Within PET-MAD-S 1.6 (machine-learned potential), the (100) facet of anti-K2NiF4-type Ca4P2O (film thickness 4.5 Å) is found to have a surface energy of 0.80 J/m2.
Within r2SCAN meta-GGA, the (110) facet of chalcopyrite cadmium germanium arsenide (film thickness 12.6 Å) (remark: doubtful: it includes the strain energy of another functional's geometry) is found to have a surface energy of 0.58 J/m2.
The (11-20) surface of wurtzite ZnTe in P63mc (4.4 Å film) was studied in MACE-MPA-0 (machine-learned potential), where its surface energy equals 0.15 J/m2. In experiments on ZnTe (F-43m), the surface energy is 0.56 J/m² ((110) face, fracture energy, fracture experiments).
Within DFT-LDA, the (10-10) surface of CsCdBr3 in P63/mmc (13.2 Å film) (remark: doubtful: it includes the strain energy of another functional's geometry) is found to have a surface energy of 0.12 J/m2.